DFT results

TlK (P6$_3$/mmc); r2SCAN with spin–orbit coupling (remark: The undoped crystal's own electrons and holes change the coefficient by 10 μV/K or more up to 10²⁰ per cm³ at 300 K, up to 10²⁰ at 600 K and up to 10²⁰ at 900 K, and the second set's often at heavier doping and lower temperature too. Those values, of which some even have their sign reversed, hang on the overlap, and on giving electrons and holes the same relaxation time. r2SCAN can close a real gap); Seebeck coefficient S of the undoped material at 900 K: -1 uV/K
PbZrS3 (Pnma); HSE06 with spin–orbit coupling; Seebeck coefficient along a at zero doping and T = 900 K: -66 uV/K; intrinsic Seebeck coefficient along the b axis at 900 K: -363 uV/K; undoped thermopower at 900 K with ∇T along c: 586 uV/K
WSeS (P-3m1); HSE06 with spin–orbit coupling; Seebeck coefficient S of the undoped material at 600 K: -231 uV/K
Sr$_2$BaSb$_2$ (P-3m1); r2SCAN with spin–orbit coupling (remark: The undoped crystal's own electrons and holes change the coefficient by 10 μV/K or more up to 10¹⁸ per cm³ at 900 K, and the second set's often at heavier doping and lower temperature too. Those values hang on the gap, and on giving electrons and holes the same relaxation time. r2SCAN usually makes a gap too narrow. HSE06 gives these bands a gap of 1.58 eV); Seebeck coefficient S of the undoped material at 600 K: -394 uV/K
HfZrS6 (Pm); HSE06 with spin–orbit coupling; Seebeck coefficient along the most conductive principal axis at 900 K without doping: -285 uV/K; zero-doping Seebeck coefficient at 900 K in the second most conductive principal direction: -385 uV/K; undoped Seebeck coefficient along the third-best conducting direction at 900 K: 1088 uV/K
Mg$_2$Sr$_2$As$_3$ (C2/m); HSE06 with spin–orbit coupling; undoped Seebeck coefficient along the third-best conducting direction at 900 K: 17 uV/K
Bi$_2$Ge$_3$Te$_6$ (R3m); r2SCAN with spin–orbit coupling (remark: The undoped crystal's own electrons and holes change the coefficient by 10 μV/K or more up to 10²⁰ per cm³ at 300 K, up to 10²⁰ at 600 K and up to 10²⁰ at 900 K, and the second set's often at heavier doping and lower temperature too. Those values, of which some even have their sign reversed, hang on the overlap, and on giving electrons and holes the same relaxation time. r2SCAN can close a real gap. HSE06 gives these bands no gap); Seebeck coefficient along a at zero doping and T = 300 K: 4 uV/K; Seebeck coefficient along a at zero doping and T = 600 K: -14 uV/K; Seebeck coefficient along a at zero doping and T = 900 K: -16 uV/K; undoped thermopower at 300 K with ∇T along c: -59 uV/K; undoped thermopower at 600 K with ∇T along c: -52 uV/K; undoped thermopower at 900 K with ∇T along c: -43 uV/K
CsAuNH$_3$ (C2/c); HSE06 with spin–orbit coupling; zero-doping Seebeck coefficient at 600 K in the second most conductive principal direction: -41 uV/K
MgP$_4$ (P2$_1$/c); HSE06 with spin–orbit coupling; undoped Seebeck coefficient along the third-best conducting direction at 600 K: 107 uV/K
Ti$_4$AlN$_3$ (P6$_3$/mmc); HSE06 with spin–orbit coupling; Seebeck coefficient along a at zero doping and T = 300 K: 1 uV/K; undoped thermopower at 300 K with ∇T along c: 9 uV/K; undoped thermopower at 600 K with ∇T along c: 6 uV/K; undoped thermopower at 900 K with ∇T along c: -1 uV/K
PdPb$_2$Br$_6$ (P2$_1$/c); r2SCAN with spin–orbit coupling (remark: The undoped crystal's own electrons and holes change the coefficient by 10 μV/K or more up to 10¹⁸ per cm³ at 900 K, and the second set's often at heavier doping and lower temperature too. Those values hang on the gap, and on giving electrons and holes the same relaxation time. r2SCAN usually makes a gap too narrow. HSE06 gives these bands a gap of 2.34 eV); Seebeck coefficient along the most conductive principal axis at 600 K without doping: 81 uV/K
hexagonal GeSb2Te4 (R-3m); HSE06 with spin–orbit coupling; Seebeck coefficient along a at zero doping and T = 600 K: 37 uV/K; Seebeck coefficient along a at zero doping and T = 900 K: 22 uV/K